Calculated properties

Q: What does rev-vdW-DF2 give for Ru(hfac)2(CO)2 adsorbed on Ru(0001) precovered with 13.2 Al per nm² (1.59 nm² cell, hfac: hexafluoroacetylacetonate) (remark: the surface itself rearranges; an adsorbed state may be short-lived; the search may have missed a lower arrangement of the layer)?
A: The net Bader charge on the adsorbate is -3.71 e, the work function change on adsorption is 0.56 eV and the highest harmonic wavenumber of the adsorbate is 3158 cm-1.

Q: What does PBEsol on r2SCAN+rVV10 geometries give for Zn/La co-doped SrHfO3 perovskite (1 Zn replacing Hf and 2 La replacing Sr per 8 f.u.) (lowest-energy configuration found, zero stress, space group P1, pseudocubic axes with a ≤ b ≤ c) (remark: not checked against measurements)?
A: The mean Born effective charge of Hf along a is 5.54 e, the mean Born effective charge of Hf along b is 5.53 e, the mean Born effective charge of Hf along c is 5.57 e, the mean Born effective charge of Zn along a is 2.64 e, the mean Born effective charge of Zn along b is 2.61 e and the mean Born effective charge of Zn along c is 2.52 e.

Q: What does DFT (r2SCAN) give for the (P_In + Sn_In) complex in cubic indium phosphide (space group F-43m, #216) (charge +1, Cs symmetry, atom: the defect's P, with 3 P as neighbours)?
A: The single-atom (Einstein) wavenumber (stiffest axis, with all other atoms held) is 316 cm-1, the single-atom (Einstein) wavenumber (middle axis, with all other atoms held) is 316 cm-1 and the single-atom (Einstein) wavenumber (softest axis, with all other atoms held) is 226 cm-1.

Q: What does RPBE//r2SCAN+rVV10 give for the ligand transfer F* + SiCl3(CH3) → Cl* + SiFCl2(CH3), which hands Cl to a top In atom (originally bonded to 6 F) on (01-12)-oriented InF3 surface (surface unit cell of 1.17 nm²) (remark: not checked against measurements)?
A: The energy of the most strongly bound state found (relative to the separated reactants) is -0.26 eV and the reaction energy (from the most strongly bound state found to the separated products) is -0.40 eV.

Task: estimate the r2SCAN+rVV10 result for the etch step *InBr2 + HBr(g) → *InBr2-Br + H (on 1 Br) (HBr splitting its H-Br bond; once the site has reacted with 2 HBr) on bare (110) surface of InAs (1.57 nm² supercell) (remark: the reference surface relaxed to a lower form; the saddle covers only a later part of the step; the site starts with other ligands than the equation's).
Answer: change in the cell's outward dipole (at the transition state, from the surface before the step) 0.27 e Å

Task: estimate the DFT (r2SCAN) result for an O atom (bonded to 2 In and 2 Ga; 3.01 Å from the defect) at interstitial H (charge -1; as a hydroxyl; nearest metals Ga at 2.4 Å, In at 2.5 Å, In at 2.7 Å, In at 2.7 Å and In at 2.8 Å) in amorphous indium gallium oxide with an atomic In:Ga ratio of 2:1 (remark: such values missed their lab check; a learned potential made the glass; metals trap two of the electrons, and in HSE06 such forms are almost never as stable as charge +1).
Answer: quadrupole coupling C_Q of ¹⁷O 2.47 MHz and field-gradient asymmetry η 0.14

Q: What does r2SCAN+rVV10 give for the band of the O-H stretch of OH bonded to two Hf and Mo (one mode per cell) at the reacting site before the step O-H* + O-MoO2Cl* → (O)2MoO2* + HCl (earlier: MoO2Cl2 binds at O-H and loses Cl as HCl) on OH-terminated monoclinic HfO2(001) (7.6 bridging OH nm⁻²) (1.1 nm² supercell) (remark: such values missed their lab check in r2SCAN+rVV10)?
A: The harmonic wavenumber is 3743 cm-1, the anharmonic wavenumber (Morse estimate) is 3554 cm-1 and the harmonic wavenumber with D in place of H is 2725 cm-1.

Task: estimate the RPBE result for a single Fe adatom at an A step (with a square microfacet) of Ni(111) (remark: the same calculation in r2SCAN+rVV10 missed its lab check on barriers).
Answer: hopping barrier on the upper terrace 0.085 eV, hopping barrier along the step's foot 0.378 eV, barrier for descending the step by a hop, from its upper edge 0.621 eV, Ehrlich-Schwoebel barrier by a hop (descent saddle less terrace saddle) 0.626 eV, barrier for descending the step by exchange, from its upper edge 0.319 eV and Ehrlich-Schwoebel barrier by exchange (descent saddle less terrace saddle) 0.323 eV

Task: estimate the DFT (r2SCAN) result for the (100) surface of ZrSi2 (space group Cmcm) (C49 structure, axes c < a < b, 16.6 Å slab, relaxed in the 1×1 cell, a cut that shares one atomic plane's atoms between the two sides, with 1 Zr and 1 Si per cell outermost on one side and 1 Zr and 3 Si per cell on the other, on the side cut with 1 Zr and 1 Si per cell outermost, for the Zr atom 1.71 Å below the outermost atom) (remark: r2SCAN probably overstates the clean faces' magnetism).
Answer: outward displacement from the bulk site 0.09 Å, lateral displacement from the bulk site 0.26 Å, Bader charge 1.34 e, shortest Zr-Si distance 2.668 Å and atomic magnetic moment 0.04 μB

Q: What does hybrid DFT (HSE06) give for substitutional vanadium on the Ge site in argutite (germanium dioxide) (lowest formation energy configuration for each q) (remark: not checked against measurements)?
A: The transition level above valence band (0/-1) is 2.71 eV, the pressure coefficient of the transition level's height above the valence band (0/-1) is 20 meV/GPa and the pressure coefficient of the transition level's depth below the conduction band (0/-1) is 33 meV/GPa.

Task: estimate the hybrid DFT (HSE06) result for near-interface V_N, Si3N4 on the polar faces of Al0.25Ga0.75N (interface 1, a-Si3N4 on the metal face of Al0.25Ga0.75N(0001), 5.0 Å into the Si3N4, site coordinated by 3 Si) (remark: one site in one model; includes a wider rearrangement of the stack; the carrier is trapped on other atoms nearby; this method missed its lab check).
Answer: effective correlation energy U (charge +1) 1.84 eV

Task: estimate the HSE06-D3(BJ)//r2SCAN+rVV10 result for the etch step (*O)2Si(OH)2 + HF(g) → (*O)2SiF(OH) + H2O(g) (HF replacing OH) on OH-covered amorphous SiO2 (4.1 nm⁻²) (starting geometry around one Si atom: Si-O bonds of 1.60, 1.63, 1.64 and 1.64 Å, in a cell of 1.45 nm²) (remark: r2SCAN+rVV10 missed its lab check on barriers; one patch of a glass that a learned potential made; one site of one small amorphous model; the surface is metastable, as it has a lower form).
Answer: activation barrier (from the adsorbed state) 1.11 eV